Calculated properties

## W on BAs(110)
r²SCAN results
interface energy: 2.10 J/m²

## tetragonal WSi2(001) on top of hexagonal AlN(10-10)
r2SCAN+rVV10 results
remark: this method failed a lab check: work of separation
work of separation: 2.73 J/m²

## Ni3Si on Si(111)
r²SCAN results
interface energy: 0.600 J/m²

## F-43m GaAs(110) on Pmc21 ScAlN2(010) [wurtzite (10-10)], fit 2
r2SCAN+rVV10 results
work of separation: 1.32 J/m²
shortest distance across: 1.94 Å
interface dipole: 2.77 eV

## Ta3N in I4/mmm
r²SCAN results
volume: 14.7 Å³ per atom

## GaS/HfS2 vdW heterojunction
HSE06 with r2SCAN's spin-orbit shift results
calculated lower sheet's gap: 2.01 eV
calculated upper sheet's gap: 3.30 eV

## rock-salt ZnS in Fm-3m
r²SCAN results
energy of formation: -0.67 eV per atom
experiment: ZnS (sphalerite, F-43m): formation enthalpy -202.9 kJ/mol (298 K)

## junction between In0.625Ga0.375As0.5625P0.4375 and InAlAs (In fraction 0.3125), pseudomorphic on InP(001)
HSE06 with spin–orbit coupling results
electron barrier from the first layer into the second: 0.648 eV
hole barrier from the first layer into the second: 0.146 eV
calculated first layer's gap: 0.915 eV
calculated second layer's gap: 1.71 eV

## PuBr3-type DyCl3(001)/orthorhombic Al2TiO5(023) interface
r2SCAN+rVV10 with HSE06 band edges results
remark: 4f levels left out
valence offset (film less substrate): 0.517 eV
conduction offset (film less substrate): 0.580 eV

## Hf3P(3 0 1) in I-4
r²SCAN results
surface energy: 2.06 J/m²

## hexagonal BeO(11-20)/rhombohedral YOF(0001) interface
r2SCAN+rVV10 with HSE06 band edges results
valence offset (film less substrate): -0.285 eV
conduction offset (film less substrate): 2.65 eV

## Mg2ZnSeS2 in Cmc21
derived from HSE06 and from an estimate of the branch point (r2SCAN) results
shifted height of the branch point above the conduction-band bottom: -1.560 eV